Formula, Symmetry, Method, Remark, Result
AgAu5Al2, #71, r²SCAN, -, elastic stiffness constant C44 35.6 GPa; elastic stiffness constant C55 20.6 GPa; elastic stiffness constant C66 27.7 GPa
TiTa(PO4)3, #161, r²SCAN, -, elastic stiffness constant C11 240 GPa; elastic stiffness constant C12 115 GPa; elastic stiffness constant C13 83.4 GPa; elastic stiffness constant C33 78.5 GPa; elastic stiffness constant C44 57.7 GPa; elastic stiffness constant C14 -12.1 GPa
K2MgMo2O8·2H2O, #2, r²SCAN, -, elastic stiffness constant C11 90.2 GPa; elastic stiffness constant C12 27.2 GPa; elastic stiffness constant C13 13.0 GPa; elastic stiffness constant C22 70.1 GPa; elastic stiffness constant C23 18.8 GPa; elastic stiffness constant C33 71.0 GPa
LaBiO4, #14, r²SCAN, -, elastic stiffness constant C11 185 GPa; elastic stiffness constant C12 84.6 GPa; elastic stiffness constant C13 73.8 GPa; elastic stiffness constant C22 224 GPa; elastic stiffness constant C23 95.4 GPa; elastic stiffness constant C33 226 GPa
Ba2Mg12In7, #147, r²SCAN, elastically unstable, elastic stiffness constant C11 47.6 GPa; elastic stiffness constant C12 43.5 GPa; elastic stiffness constant C13 23.4 GPa; elastic stiffness constant C33 65.2 GPa; elastic stiffness constant C44 13.5 GPa; elastic stiffness constant C14 -13.1 GPa
Y3Ga4Al7, #12, r²SCAN, -, elastic stiffness constant C44 61.0 GPa; elastic stiffness constant C55 39.4 GPa; elastic stiffness constant C66 59.1 GPa; elastic stiffness constant C15 -13.7 GPa; elastic stiffness constant C25 4.5 GPa; elastic stiffness constant C35 6.4 GPa
Hg2OCl, #15, r2SCAN+rVV10, elastically unstable, elastic stiffness constant C46 -1.2 GPa
Ba2Sc2(B2O5)(BO3)2, #15, r²SCAN, -, elastic stiffness constant C44 14.9 GPa; elastic stiffness constant C55 49.2 GPa; elastic stiffness constant C66 47.3 GPa; elastic stiffness constant C15 -12.3 GPa; elastic stiffness constant C25 -25.6 GPa; elastic stiffness constant C35 -2.3 GPa
C4H7NO6P2S2, P-1, r2SCAN+rVV10, -, elastic stiffness constant C45 1.9 GPa; elastic stiffness constant C46 7.6 GPa; elastic stiffness constant C56 2.4 GPa
SrRh6As4, P-6m2, r²SCAN, -, elastic stiffness constant C11 281 GPa; elastic stiffness constant C12 119 GPa; elastic stiffness constant C13 141 GPa; elastic stiffness constant C33 250 GPa; elastic stiffness constant C44 58.6 GPa
Ti3NbS6, R-3, r²SCAN, -, elastic stiffness constant C15 -1.3 GPa
AlCr5Se8, #216, r²SCAN, -, elastic stiffness constant C11 112 GPa; elastic stiffness constant C12 59.9 GPa; elastic stiffness constant C44 38.0 GPa
Mg6AgGa5, Cmmm, r²SCAN, -, elastic stiffness constant C44 23.4 GPa; elastic stiffness constant C55 24.0 GPa; elastic stiffness constant C66 32.2 GPa
PdSnSb, #216, r²SCAN, elastically unstable, elastic stiffness constant C11 124 GPa; elastic stiffness constant C12 74.6 GPa; elastic stiffness constant C44 -6.2 GPa
Au5In4Ge, #1, r²SCAN, -, elastic stiffness constant C24 -8.1 GPa; elastic stiffness constant C25 -0.1 GPa; elastic stiffness constant C26 1.2 GPa; elastic stiffness constant C34 4.0 GPa; elastic stiffness constant C35 2.0 GPa; elastic stiffness constant C36 -2.0 GPa
Tb2ZrS5, #62, r²SCAN, -, elastic stiffness constant C11 131 GPa; elastic stiffness constant C12 69.5 GPa; elastic stiffness constant C13 54.9 GPa; elastic stiffness constant C22 174 GPa; elastic stiffness constant C23 60.3 GPa; elastic stiffness constant C33 154 GPa